DFT results

(001)-oriented ferroelectric BaTiO3 film (P4mm) sandwiched between short-circuited rhodium-terminated RhAl(001) electrodes, 16 cation planes thick, ending in TiO2 below and BaO above, CsCl-type RhAl strained to fit the film, abrupt single-domain model, polarized toward the top interface, reached by spontaneous reversal from the opposite polarity | LDA on r2SCAN+rVV10 geometries (remark: not checked against measurements; the electrode is strained by up to 5.7%; a band edge may be pinned at the Fermi level) | out-of-plane electric field in the film (negative when opposite to the polarization): 0.4 MV/cm
BaF2 (space group Fm-3m), (110) surface, fluorite-type structure, 15.3 Å slab, relaxed in the 1×1 cell, cut between atomic planes 2.19 Å apart, with Ba and F outermost on both sides, for the Ba atom 2.06 Å below the outermost atom | r²SCAN | z − z_bulk (z along the outward surface normal): 0.07 Å | lateral atomic relaxation from the bulk-truncated position: 0.00 Å | partial charge from Bader analysis: 1.72 e | minimum Ba-F distance: 2.64 Å